At the ωB97M-V//ωB97X-D3(BJ) level, the gas-phase dissociative electron attachment e⁻ + Co(C2Me2)(CO)(NO) → Co(C2Me2)(NO)⁻ + CO (C2Me2: 2-butyne) (remark: not checked against measurements; spin-contaminated) shows a thermochemical onset at 0 K of 0.13 eV.
At the r²SCAN-D4//ωB97X-D3(BJ) level, the electron-induced heterolytic cleavage NbFCl → NbF⁺ + Cl⁻ in the gas phase (remark: not checked against measurements) shows a thermochemical onset at 0 K of 8.93 eV.
At the B2GP-PLYP-D3(BJ)//ωB97X-D3(BJ) level, the gas-phase ion-pair formation e⁻ + 1-C4H8 → CH2CHCH2CH2⁺ (rearranged) + H⁻ + e⁻ (parent molecule: 1-butene) (remark: not checked against measurements) shows a thermochemical onset at 0 K of 10.27 eV.
According to r²SCAN-D4//ωB97X-D3(BJ), the gas-phase electron-impact dissociative ionization e + SiOBr2 → SiBr2⁺ + O + 2e (remark: not checked against measurements) has a thermochemical onset at 0 K of 14.59 eV.
According to CCSD(T)//ωB97X-D3(BJ), the Cl-loss channel forming Zr(NH2)⁻ in DEA to gaseous ZrCl(NH2) (remark: not checked against measurements; a ground state's spin is unsure) has a thermochemical onset at 0 K of 4.58 eV.
At the ωB97M-V//ωB97X-D3(BJ) level, the gas-phase dissociative electron attachment e⁻ + TiCp(NH2) → TiCp⁻ + NH2 (remark: not checked against measurements; a ground state's spin is unsure) shows a thermochemical onset at 0 K of 3.74 eV.
At the PBE0-D3(BJ)//ωB97X-D3(BJ) level, the electron-impact fragmentation of Ta(OH)4 gas into the positive ion Ta(OH)3⁺ and the negative ion OH⁻ (remark: not checked against measurements) shows a thermochemical onset at 0 K of 9.05 eV.
At the ωB97M-V//ωB97X-D3(BJ) level, the gas-phase dissociative ionization e⁻ + Si(nPr)(OMe) → Si(nPr) + OCH3⁺ (rearranged) + 2 e⁻ (remark: not checked against measurements) shows a thermochemical onset at 0 K of 11.88 eV.
At the CCSD(T)//ωB97X-D3(BJ) level, the H-loss channel forming SiClI2⁻ in DEA to gaseous SiHClI2 (remark: not checked against measurements) shows a thermochemical onset at 0 K of 0.49 eV.
According to ωB97M-V//ωB97X-D3(BJ), the electron-induced loss of a singly charged fluorine cation from gas-phase CHF2CF2CH2F leaving neutral CHF2CF2CH2 and 2 free electrons (parent molecule: 1,1,2,2,3-pentafluoropropane) has a thermochemical onset at 0 K of 22.13 eV.
At the r²SCAN-D4//ωB97X-D3(BJ) level, the gas-phase ion-pair formation e⁻ + InCl2(OEt) → InCl(OEt)⁺ + Cl⁻ + e⁻ (remark: not checked against measurements) shows a thermochemical onset at 0 K of 7.67 eV.
At the B2GP-PLYP-D3(BJ)//ωB97X-D3(BJ) level, the gas-phase dissociative electron attachment e⁻ + TiF2(NMe2)2 → TiF2(NMe2)⁻ + NMe2 (remark: not checked against measurements; a ground state's spin is unsure) shows a thermochemical onset at 0 K of 2.90 eV.
At the ωB97M-V//ωB97X-D3(BJ) level, the H-loss channel forming AsHBr⁻ in DEA to gaseous AsH2Br (remark: not checked against measurements) shows a thermochemical onset at 0 K of 1.31 eV.
At the PBE0-D3(BJ)//ωB97X-D3(BJ) level, the gas-phase ion-pair formation e⁻ + C6F12O → CF3CF2C(O)C(CF3)2⁺ (rearranged) + F⁻ + e⁻ (parent molecule: perfluoro(2-methyl-3-pentanone)) (remark: not checked against measurements) shows a thermochemical onset at 0 K of 9.25 eV.
At the PBE0-D3(BJ)//ωB97X-D3(BJ) level, the gas-phase dissociative ionization e⁻ + GaMe2(NH3) → GaMe(NH3) + CH3⁺ + 2 e⁻ (remark: not checked against measurements) shows a thermochemical onset at 0 K of 11.67 eV.
According to r²SCAN-D4//ωB97X-D3(BJ), the gas-phase dissociative ionization e⁻ + MoO2EtCl → MoO2Et⁺ + Cl + 2 e⁻ (remark: not checked against measurements) has a thermochemical onset at 0 K of 12.58 eV.
At the r²SCAN-D4//ωB97X-D3(BJ) level, the gas-phase ion-pair formation e⁻ + AlMe2(OEt) → AlMe2⁺ + OEt⁻ + e⁻ (remark: not checked against measurements) shows a thermochemical onset at 0 K of 9.45 eV.
According to PBE0-D3(BJ)//ωB97X-D3(BJ), the gas-phase electron-impact dissociative ionization e + WOS → WO⁺ + S + 2e (remark: not checked against measurements; a ground state's spin is unsure) has a thermochemical onset at 0 K of 12.69 eV.
At the B2GP-PLYP-D3(BJ)//ωB97X-D3(BJ) level, the gas-phase dissociative ionization e⁻ + AlCl(NHMe) → AlCl⁺ + NHMe + 2 e⁻ (remark: not checked against measurements) shows a thermochemical onset at 0 K of 11.34 eV.
According to r²SCAN-D4//ωB97X-D3(BJ), the gas-phase ion-pair formation e⁻ + Bi(SiH3)2 → Bi(SiH3)⁺ + SiH3⁻ + e⁻ (remark: not checked against measurements) has a thermochemical onset at 0 K of 8.32 eV.
According to r²SCAN-D4//ωB97X-D3(BJ), the gas-phase dissociative electron attachment e⁻ + InMe2I → InMe2⁻ + I (remark: not checked against measurements) has a thermochemical onset at 0 K of 1.98 eV.
At the B2GP-PLYP-D3(BJ)//ωB97X-D3(BJ) level, the gas-phase dissociative ionization e⁻ + GeMeF3 → GeF3⁺ + CH3 + 2 e⁻ (remark: not checked against measurements) shows a thermochemical onset at 0 K of 13.74 eV.
According to B2GP-PLYP-D3(BJ)//ωB97X-D3(BJ), the gas-phase dissociative electron attachment e⁻ + InMeF(dmp) → InF(dmp) + CH3⁻ (dmp: 3-dimethylaminopropyl) (remark: not checked against measurements) has a thermochemical onset at 0 K of 2.76 eV.
At the CCSD(T)//ωB97X-D3(BJ) level, the gas-phase dissociative electron attachment e⁻ + Sn(O)H → SnO⁻ + H (remark: not checked against measurements) shows a thermochemical onset at 0 K of -0.02 eV.
At the PBE0-D3(BJ)//ωB97X-D3(BJ) level, the gas-phase ion-pair formation e⁻ + SeO2F → SeOF⁺ + O⁻ + e⁻ (remark: not checked against measurements) shows a thermochemical onset at 0 K of 11.10 eV.
At the ωB97M-V//ωB97X-D3(BJ) level, the electron-induced heterolytic dissociation Fe(C4H6)(CO)2 → Fe(C4H6)(CO)⁻ + CO⁺ in the gas phase (ligand: butadiene) (remark: not checked against measurements; a ground state's spin is unsure) shows a thermochemical onset at 0 K of 14.51 eV.
According to PBE0-D3(BJ)//ωB97X-D3(BJ), the electron-induced loss of a singly charged chlorine cation from gas-phase Zn(GeH3)Cl leaving neutral Zn(GeH3) and 2 free electrons (remark: not checked against measurements) has a thermochemical onset at 0 K of 17.44 eV.
At the PBE0-D3(BJ)//ωB97X-D3(BJ) level, the gas-phase dissociative electron attachment e⁻ + LaCl2(NCO) → LaCl2⁻ + NCO (remark: not checked against measurements) shows a thermochemical onset at 0 K of 4.04 eV.
At the r²SCAN-D4//ωB97X-D3(BJ) level, the electron-attachment-induced cleavage of vapor-phase MoH2Cl2 into neutral MoH2Cl and the atomic chlorine anion (remark: not checked against measurements) shows a thermochemical onset at 0 K of 0.53 eV.
At the PBE0-D3(BJ)//ωB97X-D3(BJ) level, the gas-phase dissociative ionization e⁻ + AlF(OH) → AlF + OH⁺ + 2 e⁻ (remark: not checked against measurements) shows a thermochemical onset at 0 K of 16.25 eV.
At the B2GP-PLYP-D3(BJ)//ωB97X-D3(BJ) level, the gas-phase electron-impact dissociative ionization e + MnI2 → MnI⁺ + I + 2e (remark: not checked against measurements; includes a large, rough spin-orbit shift) shows a thermochemical onset at 0 K of 10.81 eV.
At the ωB97M-V//ωB97X-D3(BJ) level, the electron-attachment-induced cleavage of vapor-phase IrF4 into neutral IrF3 and the atomic fluorine anion (remark: not checked against measurements) shows a thermochemical onset at 0 K of 0.43 eV.